Cu2Mn3O8 in #5 | r2SCAN+U | site moments (Cu): -0.69 μB
Zn2CrF6 in #14 | r2SCAN+U | site moments (Cr): 3.12 μB
MgVRhIr in #216 | DFT-r2SCAN | site moments (V): 0.79 μB | site moments (Rh): 0.24 μB
K3CmAs2S8 in #15 | r2SCAN+rVV10 | site moments (Cm): 6.73 μB
FeNi2 in #12 | DFT-r2SCAN | site moments (Fe): 3.03 μB
AgAm5S8 in #82 | DFT-r2SCAN | site moments (Ag): -0.06 μB
Ca2Ni3Pt in #166 | DFT-r2SCAN | site moments (Ni): 0.29 μB | site moments (Pt): 0.06 μB
CaMnAmTiO6 in #7 | r2SCAN+U | site moments (Mn): -3.26 μB | site moments (Am): 5.37 μB
CrGeTe6 in #12 | r2SCAN+rVV10 | site moments (Cr): 3.05 μB
NiAuTe4 in #10 | r2SCAN+rVV10 | site moments (Ni): 0.29 μB
CuZn2F6 in #58 | r2SCAN+U | site moments (Cu): 0.81 μB
RbEu(NH2)3 in #15 | DFT-r2SCAN | site moments (Eu): 6.69 μB